crystal, space group, system, functional, remark, result
Ca2CdAsSb, No. 36, "(100) slab, film thickness 4.4 Å", DFT (PBEsol), -, electron affinity 3.4 eV
Sc5CCl8, No. 12, "chlorine-site iodine (site 2 of 4), sublattice concentration 1/16", HSE06 hybrid DFT, -, energy of substitution 1.5 eV
Au5Cu3, No. 123, -, r2SCAN meta-GGA, -, volume 15 Å³/atom
Rb2Cd2OS2, No. 2, -, r2SCAN meta-GGA, -, volume 25 Å³/atom
DyCuSb2, P4/nmm, -, LDA+U, -, electronic DOS in a window of about ±0.2 eV centered on the Fermi energy 0.334 states/eV per atom; spin polarization around the Fermi energy -8.62 %; max. atomic spin moment ms 4.956 μB
La2AuSb4, P-4m2, -, r2SCAN meta-GGA, -, length of lattice vector a 4.504 Å; c 10.09 Å
LiO (dilithium peroxide), No. 136, "neutral hydrogen interstitial defect, 32-atom simulation cell, Li-rich chemical potentials", r2SCAN meta-GGA, doubtful, formation energy -0.5 eV
La2PtPd2, No. 71, -, DFT (PBEsol), -, elastic Debye temperature θD 188.7 K
Y6In2N, No. 225, "indium-site germanium, sublattice concentration 1/8", optB88-vdW, doubtful: it includes the strain energy of another functional's geometry, energy of substitution 0.0 eV
TiNi2Al3, No. 123, "titanium-site tantalum, sublattice concentration 1/4", TASK, -, electronic DOS in a window of about ±0.4 eV centered on the Fermi energy 0.435 states/eV per atom
Au4Ag7, No. 187, -, r2SCAN meta-GGA, -, electronic DOS in a window of about ±0.4 eV centered on the Fermi energy 0.265 states/eV per atom
YbZn11, No. 141, "neutral antisite ytterbium on the zinc sublattice (site 1 of 3), 24-atom simulation cell, Yb-rich chemical potentials", r²SCAN+SOC, doubtful: it includes the strain energy of another functional's geometry, formation energy -0.1 eV
ZrAu2Ga, No. 225, "gold-site cadmium, sublattice concentration 1/16", TM, doubtful: it includes the strain energy of another functional's geometry, energy of substitution 0.9 eV
Bi2Sb2S3Se3, -, "antimony-site silicon (6-fold site) in a sheet, sublattice concentration 1/12", DFT-LDA, doubtful: it includes the strain energy of another functional's geometry, energy of substitution -0.5 eV
Hf5C3Sn2, No. 12, "neutral hafnium vacancy (site 3 of 3), supercell of 30 atoms", r2SCAN meta-GGA, -, average nearest-neighbor outward relaxation at the defect site 0.141 Å; maximum host-atom displacement 0.144 Å
Ca2Pt3AlSi4, No. 21, "platinum-site palladium (4-fold site), sublattice concentration 1/9", HSE03, -, electronic DOS in a window of about ±0.4 eV centered on the Fermi energy 0.300 states/eV per atom
YCuBC, No. 129, -, DFT-LDA, -, "single-crystal elastic constant C33 282.2 GPa; single-crystal elastic constant C44 77.71 GPa; ν_VRH 0.260; speed of sound (longitudinal, polycrystalline) 6.804 km s⁻¹; isotropic aggregate VS 3.875 km s⁻¹; elastic Debye temperature θD 561.3 K"
Mn4AlSnC2, No. 187, -, HSE06 hybrid DFT, not the ground state, electronic DOS in a window of about ±0.2 eV centered on the Fermi energy 0.344 states/eV per atom; spin polarization around the Fermi energy -9.10 %; max. atomic spin moment ms 2.906 μB
HfZrAg, No. 107, "(110) slab, film thickness 9.0 Å", DFT (PBEsol), -, surface energy σ 2.0 J m-2
Nb2Se, No. 12, "(100) slab, film thickness 6.9 Å", vdW-DF-cx, doubtful, electronic DOS in a window of about ±0.2 eV centered on the Fermi energy 0.641 states/eV per atom
HgZnSeTe, No. 156, "(11-20) slab, film thickness 8.6 Å", HSE06 hybrid DFT, -, electron affinity 4.0 eV
Pt2NiCuAl6, P3m1, "(11-20) surface, 8.3 Å film", DFT-LDA, -, electronic DOS in a window of about ±0.2 eV centered on the Fermi energy 0.347 states/eV per atom
Pd6S, No. 163, "palladium-site platinum, sublattice concentration 1/36", DFT (PBEsol), -, energy of substitution 0.2 eV
Bi2Sb2S3, No. 166, "antimony-site tin, sublattice concentration 1/8", PET-OMAD-S+D3(BJ) (machine-learned potential), -, energy of substitution 0.1 eV
Mn4RhCo3, No. 139, "neutral cobalt vacancy (site 1 of 2), supercell of 32 atoms", r²SCAN+rVV10, -, electronic DOS in a window of about ±0.4 eV centered on the Fermi energy 0.728 states/eV per atom; spin polarization around the Fermi energy 56.57 %; net spin magnetic moment per cell 66.35 μB; max. atomic spin moment ms 3.447 μB
UPt3, P63/mmc, "(0001) surface, 5.0 Å film", PBEsol+SOC, doubtful, work function φ 4.6 eV
Cs2PdSeTe, No. 8, "tellurium-site bromine, sublattice concentration 1/7", DFT (PBEsol), -, calculated E_LUMO − E_HOMO 0.053 eV
YPdBC, No. 129, -, PET-MAD-S 1.6 (machine-learned potential), -, E_f -0.7 eV/atom
BaZnCr2O8, No. 148, -, HSE06 hybrid DFT, -, length of lattice vector a 5.055 Å; c 22.23 Å
Sr3NbFe2O9, No. 164, -, v2-sregTM, -, electronic DOS in a window of about ±0.4 eV centered on the Fermi energy 0.233 states/eV per atom; spin polarization around the Fermi energy -49.89 %; max. atomic spin moment ms 3.132 μB
Ni2AgCuIn8, No. 89, "(110) slab, film thickness 9.3 Å", r2SCAN meta-GGA, -, surface energy σ 0.6 J m-2
LaCo2SiP, I4mm, -, HSE06 hybrid DFT, -, electronic DOS in a window of about ±0.4 eV centered on the Fermi energy 0.362 states/eV per atom; spin polarization around the Fermi energy -10.30 %; max. atomic spin moment ms 1.183 μB